r2SCAN meta-GGA gives an O atom (bonded to 3 Ga; 2.63 Å from the defect) at an O vacancy (charge +2; the missing O was bonded to 3 Ga; nearest metals Ga at 2.1 Å, Ga at 2.1 Å, Ga at 2.2 Å, Ga at 3.1 Å and Ga at 3.1 Å) in Ga2O3 with an amorphous structure (remark: not checked against measurements; a learned potential made the glass; without the cell's charged background, about 0.2 eV higher per unit of positive charge; with the core hole its sign may differ) an initial-state O 1s binding-energy shift (relative to its element's mean in the defect-free film) of 0.62 eV and an initial-state O 1s binding-energy shift (relative to the same atom without the defect) of 0.68 eV.
r²SCAN+rVV10 predicts that a Ga dangling bond (two As and one O neighbours) near the interface of Al2O3 on Ga-terminated GaAs(001) (0.8 Å into the GaAs from interface 1, the upper cation-terminated (001) face of GaAs against Al2O3, total charge 0, reaction: among the atoms of Ga• + HF, a step that breaks As-Ga, Al-O and F-H and forms Al-F) (remark: one path at one site in one model; the start is hardly a minimum; not checked against measurements) has an energy of the initial state relative to the neutral dangling bond alone and HF in the gas of -0.30 eV.